DFT results

Cs₂Mo₃Te₄ [Pm3̄m] by r2SCAN meta-GGA => computed band-gap energy 0.7 eV
Ca₃PI₃ [I4₁32] by r2SCAN+U ΔSCF, scaled to measurement => estimated lowest 4f→5d absorption energy of Ce³⁺ 2.58 eV
Hf₂Si₃Se [Cmcm] by r2SCAN meta-GGA => area-averaged γ of the equilibrium crystal shape (ECS) 0.46 J m⁻², percentage of total facet area from the dominant form in the equilibrium morphology 79 %, Wulff shape flatness 7.15, elongation of the equilibrium crystal habit 1.08, particle sphericity from the Wulff construction 0.51, ΔE_f (5 nm particle) -0.714 eV/atom
Sc₇Al [P3̄m1] by r2SCAN meta-GGA => shear modulus μ 38 GPa, elastic modulus (E) 95 GPa
B1 MgSe by r2SCAN meta-GGA => density 4.18 g/cm³, energy relative to competing phases 11 meV per atom, cohesion energy 3.58 eV/atom [experiment: density 4.21 g/cm³ (rock salt); MgSe (phase not stated): cohesive energy 662 kJ/mol (heats of formation)]
Bi₂O₂Te [I4/mmm] by HSE06 hybrid DFT => E_form of the lowest-energy stoichiometric antisite pair 2.85 eV
Cr₃BO₆(121) surface [Pnma] by r2SCAN meta-GGA => surface energy per unit area 1.8 J m⁻²
Ca₂Mo₃O₈ [P1̄] by r2SCAN+U+rVV10 => incompressibility 128 GPa